DFT results

Task: estimate the LMBJ result for P(O) (4-fold site) in LiScSi₂O₆ (space group #15) (substitution level 1/24).
Answer: net spin moment of the cell 1 μB and largest spin moment on one atom 0.411 μB

Task: estimate the BEEF-vdW result for neutral Hᵢ in ordered Cd₀.₄Zn₀.₆Te (space group #8) (30-atom supercell).
Answer: net spin moment of the cell 1 μB

Q: What does GGA-PBEsol give for Mo(Ag) in chalcopyrite silver aluminum ditelluride (substitution level 1/8)?
A: The net spin moment of the cell is 5 μB and the largest spin moment on one atom is 3.175 μB.

Q: What does GGA-PBEsol give for neutral V(In) (site 7 of 7) in ordered In₀.₈₇₅Al₀.₁₂₅As₀.₆₂₅Sb₀.₃₇₅ (space group #6) (32-atom supercell) (remark: doubtful)?
A: The net spin moment of the cell is 0.217 μB and the largest spin moment on one atom is 0.023 μB.

Q: What does PBEsol+SOC give for neutral V(Sn) in ordered Mg₀.₅Zn₁.₅SnO₄ (space group #12) (28-atom supercell)?
A: The net spin moment of the cell is 4 μB, the largest spin moment on one atom is 0.638 μB and the largest orbital moment on one atom, in size is 0.007 μB.

Task: estimate the r²SCAN result for H substituting for O in scheelite-type SrMoO4 (space group I41/a) (6.25% H).
Answer: net spin moment of the cell 1 μB

Q: What does PBEsol+SOC give for Ti(In) in a sheet of InSbSe₃ (substitution level 1/4) (remark: doubtful)?
A: The net spin moment of the cell is 0.333 μB, the largest spin moment on one atom is 0.212 μB and the largest orbital moment on one atom, in size is 0.011 μB.

Task: estimate the HSE result for N(S) (site 1 of 3) in Pb₅SnS₃Se₃ (space group #156) (substitution level 1/9) (remark: doubtful).
Answer: net spin moment of the cell 0.500 μB and largest spin moment on one atom 0.032 μB

Q: What does SOGGA give for Sb(Zn) in ordered ZnSe₀.₂₅Te₀.₇₅ (space group #215) (substitution level 1/16)?
A: The net spin moment of the cell is 0.924 μB and the largest spin moment on one atom is 0.198 μB.

Task: estimate the GGA-PBEsol result for neutral V(Ga) (site 7 of 7) in Ga₇P₄As₂Sb (space group #8) (42-atom supercell) (remark: doubtful).
Answer: net spin moment of the cell 0.250 μB and largest spin moment on one atom 0.047 μB

Q: What does TM give for Ga substituting for Hg in HgB4O7 (space group Pmn21) (1 in 4)?
A: The net spin moment of the cell is 0.998 μB and the largest spin moment on one atom is 0.462 μB.

Task: estimate the r²SCAN+rVV10 result for In(Co) in Sr₃CoPtO₆ (space group #167) (substitution level 1/4).
Answer: net spin moment of the cell 8 μB and largest spin moment on one atom 2.433 μB

Task: estimate the r²SCAN result for Ir(Ru) in FeSi-type ruthenium monosilicide (space group #198) (25% Ir-doped) (remark: doubtful).
Answer: net spin moment of the cell 0.999 μB and largest spin moment on one atom 0.285 μB

Q: What does MS1 give for Fe(Pb) in alpha-plumbic oxide (space group #60) (12.5% Fe-doped) (remark: doubtful: the moment doesn't fit the electron count, so bands are partly filled on this k-mesh)?
A: The net spin moment of the cell is 2.344 μB and the largest spin moment on one atom is 1.816 μB.

Q: What does TM give for S(Br) in H₄CoO₂Br₂ (space group #12) (substitution level 1/6)?
A: The net spin moment of the cell is 8 μB and the largest spin moment on one atom is 2.562 μB.

Q: What does r²SCAN+rVV10 give for neutral Iᵢ in TiI₂O₇ (space group #36) (40-atom supercell) (remark: doubtful)?
A: The net spin moment of the cell is 0.333 μB and the largest spin moment on one atom is 0.072 μB.